First-principles data

Task: estimate the r2SCAN meta-GGA result for a Ga atom (bonded to 4 O; 3.03 Å from the defect) at interstitial H (charge -1; as a hydroxyl; nearest metals Zn at 2.6 Å, In at 2.7 Å, In at 2.7 Å, Ga at 3.0 Å and Ga at 3.3 Å) in InGaZnO4 (amorphous, low density, 5.24 g/cm³) (remark: such values missed their lab check; a learned potential made the glass; metals trap two of the electrons, and in HSE06 such forms are almost never as stable as charge +1; includes a lasting rearrangement of the glass).
Answer: nuclear quadrupole coupling constant C_Q of ⁷¹Ga 21.5 MHz and ηQ 0.59